BEEF-vdW gives ZnHg3Te4 (space group P-43m) an energy of formation of -0.14 eV/atom.

RPA@r²SCAN gives CdSbP (space group R3m, rhombohedral) (remark: doubtful: it includes the strain energy of another functional's geometry) an energy of formation of 0.18 eV/atom.

MACE-MPA-0 (machine-learned potential) predicts that SrCaTi4O10 (space group P1) has an energy of formation of -3.26 eV/atom.

GGA-PBEsol predicts that MgCu₂Cl₄ (space group Aem2, orthorhombic) has an energy of formation of -0.99 eV/atom.

rev-vdW-DF2 predicts that YSiTe₃ (space group P-31m, trigonal) has an energy of formation of -0.75 eV/atom.

GGA-PBEsol predicts that Zr2FeIr2CoAl2 (space group P-4m2) has an energy of formation of -0.70 eV/atom.

WC gives Ni₄B (space group R-3m, rhombohedral) (remark: doubtful: it includes the strain energy of another functional's geometry) an energy of formation of -0.03 eV/atom.

r²SCAN gives CsLaSeTe (space group R3m) an energy of formation of -1.93 eV/atom.